Within PBEsol ΔSCF on r²SCAN+rVV10 geometries, a C atom (in C16H42N4Zr; bonded to 2 H, N and C; one of 8 alike) of reacted Zr(NEt2)4 (turned into C16H42N4Zr (with H2 from the slab, on O)) on α-cristobalite SiO2 (101) with silanol number α_OH = 4.9 nm⁻² (single silanols) (adsorbed at a surface density of 0.61 × 10¹⁴ per cm²) (remark: not checked against measurements; other products may be lower) is found to have a core-level C 1s binding-energy shift (relative to C bonded to 2 H, N and C in gaseous Zr(NEt2)4, a mean over 8 such atoms) of 0.87 eV.

A C atom (bonded to 2 H and C, and to Hf of the surface) of intact adsorbed C2H4 on fluorine-terminated m-HfO2(001) with a bridging F density of 7.6 nm⁻² (adsorbed at a surface density of 0.95 × 10¹⁴ per cm²) was studied in HSE06 ΔSCF on r²SCAN+rVV10 geometries (remark: not checked against measurements; one of several forms of this termination; the surface is metastable, as it has a lower form), where its C 1s binding energy shift relative to C bonded to 2 H and C in gas-phase C2H4 equals -0.22 eV.